{"formula": "Zr-Pt-Al compound ZrPtAl2", "sg": "Cmcm", "xc": "r²SCAN", "Bader volume averaged over Zr sites [Å³]": 15.2, "Bader volume averaged over Pt sites [Å³]": 32.5, "Bader volume averaged over Al sites [Å³]": 10.3}
{"formula": "ordered Mg0.75Hg0.25Te", "sg": "P-43m", "xc": "r2SCAN+rVV10 shifted to the HSE06 gap", "optical absorption coefficient for vertical transitions at a wavelength of 589 nm [per μm]": 2.2, "ideal solar conversion efficiency of a 0.5 micron thick PV cell without phonon-assisted absorption [%]": 21.7}